DFT results

Compound; Space group; System; Functional; Remark; Result
Sn7Si5; Cm, monoclinic; -; DFT (PBEsol); -; B_0 48 GPa
Pd5AgSi; P4/mmm, tetragonal; substitutional Au impurity at the Pd site (12-fold site), on 1 of 20 sublattice sites; AM05; -; average DOS within approximately ±0.4 eV of the Fermi level 0.520 states/eV per atom
Ir3Cu2 (10-11); R-3m, rhombohedral; film thickness 9.2 Å; optB88-vdW; -; WF 5.37 eV
VSCl; C2/m, monoclinic; ultrathin sheet, 2-layer slab; optPBE-vdW; -; maximum local spin moment 1.871 Bohr magnetons
Ca5NbN4F2; Amm2, orthorhombic; neutral Ca self-interstitial, 36-atom host supercell, chemical potentials taken from the elemental phases; PET-MAD-S 1.6 (machine-learned potential); -; E_form 2.63 eV
Ca2MgAu; P4/mmm, tetragonal; neutral Ca vacancy, 32-atom supercell; DFT (PBEsol); -; average DOS within approximately ±0.4 eV of the Fermi level 0.707 states/eV per atom
sodalite-type Ca4Al6O13; -; substitutional C impurity at the Al site, on 1 of 12 sublattice sites; MS-B86bl; doubtful: it includes the strain energy of another functional's geometry; substitution energy 7.78 eV
NbOBr2; P-1, triclinic; ultrathin sheet, thickness 1 layer; DFT (LDA); -; E_vac − E_CBM 5.04 eV
Dy4Ir7Ge6; Im-3m, cubic; neutral Ge vacancy, 34-atom host supercell, chemical potentials taken from the elemental phases; DFT (PBEsol); -; E_form 3.18 eV
Pd5Se; C2/m; (100) surface, 11.5 Å film; OFR2; -; average DOS within approximately ±0.2 eV of the Fermi level 0.850 states/eV per atom
Sr3CaF8; I4/mmm; neutral F interstitial, 48-atom cell; hybrid DFT (HSE06); -; "computed largest gap near E_F 7.671 eV; computed ε(lowest unoccupied) − ε(highest occupied) 1.422 eV; net spin magnetisation per cell 1 Bohr magnetons; maximum local spin moment 0.667 Bohr magnetons"
gamma-PdCl2; -; ultrathin sheet, 4-layer slab; rVV10; -; VBM depth below vacuum 6.49 eV
Se2F; P1, triclinic; substitutional Cl impurity at the Se site (site 4 of 4), dopant: Cl, 12.5%; rVV10; doubtful; "net spin magnetisation per cell 0.494 Bohr magnetons; maximum local spin moment 0.097 Bohr magnetons"
Sr2Pd; I4/mcm; (101) surface, 7.6 Å film; DFT (LDA); doubtful: the cell's symmetry or starting geometry may have kept it from a lower structure; average DOS within approximately ±0.2 eV of the Fermi level 0.650 states/eV per atom
BiTeS; C2/m, monoclinic; -; DFT (PBEsol); doubtful: the k-mesh, or the interpolation on it, may be too coarse; B_0 34 GPa
GdP5; P21/m, monoclinic; substitutional Ca impurity at the Gd site, on 1 of 6 sublattice sites; DFT (PBEsol); doubtful; "net spin magnetisation per cell 34.68 Bohr magnetons; maximum local spin moment 6.955 Bohr magnetons"
Sc3As2S (10-10); P-3m1, trigonal; film thickness 13.1 Å; optPBE-vdW; doubtful: it includes the strain energy of another functional's geometry; surface energy σ 1.88 J/m²
Ir2Ni (001); Immm, orthorhombic; film thickness 11.7 Å; DFT (r2SCAN); -; average DOS within approximately ±0.2 eV of the Fermi level 1.364 states/eV per atom
La2Zn2Al3; Cmcm, orthorhombic; substitutional Y impurity at the La site (12-fold site), dopant: Y, 25%; HSEsol; -; average DOS within approximately ±0.4 eV of the Fermi level 0.407 states/eV per atom
Sc2TiZnN; P2/m, monoclinic; -; hybrid DFT (HSE06); -; average DOS within approximately ±0.4 eV of the Fermi level 0.344 states/eV per atom
Ge2Si5C; Cm; -; DFT (PBEsol); -; volume per atom 18.8 Å³/atom
tetragonal LaOBiS2; -; -; rev-vdW-DF2; -; volume per atom 22.8 Å³/atom
LiInSi2O6 pyroxene; -; -; vdW-DF; -; computed band gap 4.00 eV
Sc5Bi4Te (110); I4/m, tetragonal; film thickness 13.2 Å; HISS; doubtful: it includes the strain energy of another functional's geometry; surface energy σ 0.81 J/m²